Computed values

Crystal  Symmetry  Functional  Result
FPrSe  #129  r2SCAN  m_h* (ab plane) 0.37 m_e; effective mass of holes in the c direction 7.4 m_e
Ag2Cl6HgMg  #146  r2SCAN  m_h* (ab plane) 3.9 m_e; effective mass of holes in the c direction 5.1 m_e
C30H32N6O2  #2  r2SCAN+rVV10  hole effective mass at 12° from the b axis 1.6 m_e; m_h* (5° from a) 6.2 m_e; hole effective mass at 3 degrees from the direction perpendicular to the ab plane 20 m_e
TlMnGe2Cl8  P-1  r2SCAN+U+rVV10  hole eff. mass (16° from [111]) 1.5 m_e; hole eff. mass (7° from [1−10]) 2.8 m_e; hole eff. mass (19° from [11−1]) 2.9 m_e
Ba3Mo2N8Sr3  #19  r2SCAN  m_h* (∥ a) 5.4 m_e; effective mass of holes in the c direction 10 m_e; hole effective mass along b 16 m_e
H4O4P2Ra  #68  r2SCAN+rVV10  m_h* (∥ a) 0.89 m_e; hole effective mass along b 1.6 m_e; effective mass of holes in the c direction 7.8 m_e
FrZnCmSe3  #63  r2SCAN+rVV10  m_h* (∥ a) 0.35 m_e; effective mass of holes in the c direction 5.2 m_e; hole effective mass along b 6.2 m_e
Gd2GeI2  #164  r2SCAN+rVV10  m_h* (ab plane) 0.90 m_e; effective mass of holes in the c direction 12 m_e